Simulation summary

Formula; Symmetry; Case; Functional; Remark; Result
amorphous In-Ga-Zn oxide (In:Ga:Zn = 2:1:2); -; O atom (bonded to 1 Ga and 2 Zn at 1.82 to 1.96 Å), defect-free, quenched sample 2; r²SCAN; "such values missed their lab check; a learned potential made the glass"; "quadrupole coupling C_Q of ¹⁷O -3.68 MHz; field-gradient asymmetry η 0.89"
amorphous InGaZnO4 (cooled at 3 K/ps); -; "Ga atom (bonded to 5 O; 3.50 Å from the defect) at an O vacancy (charge 0; the missing O was bonded to 1 In, 1 Ga and 2 Zn; nearest metals In at 1.5 Å, Ga at 1.8 Å, Zn at 2.2 Å, Zn at 2.7 Å and Ga at 3.5 Å)"; r²SCAN; "not checked against measurements; a learned potential made the glass; includes a lasting rearrangement of the glass; with the core hole its sign may differ"; "initial-state Ga 1s binding-energy shift (relative to its element's mean in the defect-free film) 0.10 eV; initial-state Ga 1s binding-energy shift (relative to the same atom without the defect) 0.06 eV"
amorphous mixed oxide of indium, gallium and zinc in the atomic proportions 10:1:1; -; "O atom (neighbours In at 2.17 Å (which has 4 O), In at 2.18 Å (6 O), In at 2.21 Å (6 O), In at 2.39 Å (6 O); 3.0 Å from the defect) at an O vacancy (charge +1; the missing O was bonded to 3 In; nearest metals In at 2.0 Å, In at 2.2 Å, In at 2.3 Å, In at 3.1 Å and In at 3.6 Å)"; r²SCAN; "not checked against measurements; a learned potential made the glass; it may ionize in a larger cell; this form is never the stable one in HSE06"; "isotropic ¹⁷O hyperfine coupling -47.9 MHz; principal ¹⁷O hyperfine value (smallest in size) -40.5 MHz; principal ¹⁷O hyperfine value (middle in size) -40.7 MHz; principal ¹⁷O hyperfine value (largest in size) -62.4 MHz"
F adsorbed on Ru(0001); -; the most weakly bound atom of an adsorbed layer of 10.5 F atoms/nm² (6 per cell), with the others left on the surface, most stable site; rev-vdW-DF2; -; "height of F above the clean surface's top atoms 1.53 Å; distance from F to the nearest Ru 2.20 Å; distance from F to the nearest other F of the layer 2.88 Å; Bader charge of F -0.59 e"
PF2O adsorbed on Rh(211); -; -; r2SCAN+rVV10//rev-vdW-DF2; "the same calculation in rev-vdW-DF2 missed its lab check; the slab's lower magnetic state isn't used"; formation energy (against H2O(g), PH3(g), HF(g) and H2(g)) -3.65 eV
clean (100) surface of TiN; -; "reaction [C4H9O3P]H* + RuCp2 → [C4H9O3P]Ru(C5H5)* + CpH (RuCp2 = bis(cyclopentadienyl)ruthenium) at a full inhibitor layer of butylphosphonic acid (bound by BuPO3H2 → PC4H10O3* + ½ H2; 5.6 per nm²), 1.78 nm² cell, gas at 10 Pa"; transition-state theory on optB88-vdW//r2SCAN+rVV10; "not checked against measurements; from a constrained structure, not a true saddle; with estimated vibrations"; log10 of the reaction probability per collision (250 °C) -85.4
HF₂⁻-mediated Si–N bond scission in the SiCN model cluster Si(OH)₃-NHSi(CH₃)₃ in water; -; 3 further explicit waters, etchant at 1 mol/L, associative path; r2SCAN-D4/SMD//B3LYP-D4; "this method missed its lab check; the change with temperature is unreliable; ωB97M-V's Si-N barriers are far below those from measured etch rates"; log10 of the Eyring rate per bond in s⁻¹ (80 °C, 1 mol/L of etchant) 5.5
bare Si(100) in the p(2×2) buckled-dimer reconstruction; -; "O atom (bonded to C; O-C 1.18 Å) of intact adsorbed Co(CO)3(NO), coverage 0.85 per nm²"; HSE06 ΔSCF on r2SCAN+rVV10 geometries; "not checked against measurements; less sure, as electrons probably drifted into a level that the hole pulls down"; core-level O 1s binding-energy shift (relative to O bonded to C in gaseous Co(CO)3(NO)) -3.37 eV
zirconium trialuminide; I4/mmm; Si-on-Al substitution (SiAl), the 4c Al site, D023 structure; r2SCAN + defect scattering theory; not checked against measurements; "residual resistivity in the dilute limit (averaged over directions) 1.68 μΩ cm per at.%; residual resistivity in the dilute limit (along a) 1.01 μΩ cm per at.%; residual resistivity in the dilute limit (along c) 3.02 μΩ cm per at.%"
SiH₃OH adsorbed on the Mo (110) facet; -; -; optB88-vdW//rev-vdW-DF2; "the same calculation in rev-vdW-DF2 missed its lab check; some starts fell apart, so it may be short-lived"; "adsorption energy (negative if bound) -2.40 eV; formation energy (against H2O(g), SiH4(g) and H2(g)) -3.08 eV"
gaseous Pd(allyl)2; -; name: bis(allyl)palladium; r2SCAN-D4//ωB97X-D3(BJ); not checked against measurements; "vertical ionization energy 7.59 eV; adiabatic ionization energy 7.24 eV"
amorphous SiBCN containing 8 atomic percent hydrogen (modeled as Si₂₈B₂₄N₅₄C₈H₁₀); -; reaction Si-N + HF → Si-F + H-N of one molecule with one Si-N bond, at one 1.67 Å bond picked as typical, with the attacked Si bonded to 3 N and 1 C, and the leaving N to 3 Si at angles of 124° and 140° to the bond; PBE0-D3(BJ) on r2SCAN+rVV10 geometries; "the glass is a bond-switching model; this glass's gap and easiest reactions may be those of defects; the molecule falls apart with no barrier; the attacked bond doesn't fully break"; calculated gap of the cell at Γ (in the product) 3.85 eV